Computed values

We ran MS-PBEl on AuPd (space group C2/m, #12) and found that its electronic density of states near the Fermi level (within about 0.2 eV) is 0.854 states/eV per atom and its mean Fermi speed is 3.660 10⁵ m/s.
When Zr3GeO8 (space group I-42m) (-2% biaxial strain in the (110) plane) is calculated with HSE06, the theoretical band gap is 5.53 eV.
We ran HSE06 on cristobalite-type BAsO4 (biaxially strained by +2.4% in the (110) plane, cell otherwise fixed) and found that its theoretical minimum direct band gap is 7.040 eV, its strain energy is 5.414 meV per atom and its average in-plane normal stress (+ tensile, − compressive) is 3.527 GPa.
When B2CSe (space group I-42d, #122) is calculated with PET-OMAD-S (machine-learned potential), the ΔHf is 0.02 eV atom⁻¹.
We ran GGA-PBEsol on Zn2Ni3CdMg2 (space group Immm, #71) (remark: without LO-TO splitting) and found that its top zone-centre optical mode is 314 cm⁻¹.
When ScInN2 (space group C2/m) is calculated with EV93, the direction-averaged optical dielectric constant is 9.083 and the n∞ (orientational average) is 3.014.
We ran GGA-PBEsol on stannite Cu2ZnGeS4 (space group I-42m) (+2.4% uniaxial strain along [001]) and found that its strain energy is 2.032 meV per atom and its stress along the uniaxial loading direction (positive for tension) is 1.527 GPa.
We ran GGA-PBEsol on Zr6Ni2ON (space group C2/m) and found that its ΔHf is -1.22 eV atom⁻¹.